First-principles data

aq. Br2 oxidation of Cd(OH)(H2O)2-TeH (Cd-Te bond, CdTe cluster model), microsolvated by 3 additional H2O, c(etchant) = 1 mol/L, oxidation in multiple steps by ωB97M-V/SMD//B3LYP-D4 (remark: this method missed its lab check; rough, as its top isn't a saddle; the metal has fewer neighbors than in many solids, so may react far more easily than its film; the metal may hold too few waters; ωB97M-V's barriers on metals are below measured ones) -> gas-phase electronic contribution to the activation free energy at 25 °C -168.7 kJ mol⁻¹, continuum solvation term of the activation Gibbs energy ΔG‡ at 25 °C 103.9 kJ mol⁻¹, zero-point energy contribution to the Gibbs free energy of activation at 25 °C 12.1 kJ mol⁻¹, thermal correction to ΔH‡ at 25 °C (ZPE not included) -7.2 kJ mol⁻¹, −TΔS‡ at 25 °C 71.8 kJ mol⁻¹
Sc_S in free-standing monolayer 2H-WS2 by r2SCAN+rVV10 (remark: a lower bound, as the guest's own compounds aren't counted; not checked against measurements) -> formation enthalpy of the neutral defect, ΔHf(q = 0), W-rich, Sc chemical potential set by hcp Sc 1.05 eV, formation enthalpy of the neutral defect, ΔHf(q = 0), S-rich, Sc chemical potential set by hcp Sc 2.32 eV
hydroxylated α-Al2O3(0001) slab bearing 15.3 bridging OH per square nanometer of surface, band of the Ru-C stretch of C bonded to O and Ru (one mode per cell) at the reacting site after the step Ru(dmbd)(CO)3 → Ru(dmbd)(CO)2* + CO (dmbd = 2,3-dimethylbutadiene), cell area 1.4 nm² by DFT (PBEsol) (remark: such values missed their lab check in r2SCAN+rVV10; the product may have lower forms; less sure, as it couples to atoms that were held) -> ν̃_harm 504 cm^-1
hexagonal gallium nitride, Mn-Al pair (Mn_Ga–Al_Ga), charge +1, spin 3/2, about C1 symmetry, nucleus: Mn with 4 N at 1.87 to 1.93 Å, part of the defect and with the most spin by DD-PBE0 on HSE06 geometries (remark: transition-metal guests' couplings missed their lab check; the orbital term is left out, and may be large) -> ⁵⁵Mn Fermi contact parameter -88.0 MHz, axial hyperfine constant b(⁵⁵Mn) (A∥ = A_iso + 2b) -27.5 MHz